Computed values

(112̄0)-oriented MoN₂Zn surface (space group P6₃mc, #186), 4.3 Å film by GGA-PBEsol -> IP 4.7 eV
Ir3Rh2 (space group I4/mmm), (110) surface, 7.6 Å film by OFR2 -> electron work function 5.4 eV
GaGeLaPd₂ (space group P4/nmm, #129) by r2SCAN+rVV10 -> D(E) averaged from about 0.2 eV below to about 0.2 eV above EF 0.604 states/eV per atom
(101̄0)-oriented Ag₃ScZn₂ surface (space group P6₃/mmc, #194), 11.6 Å film by HSE -> D(E) averaged from about 0.2 eV below to about 0.2 eV above EF 0.388 states/eV per atom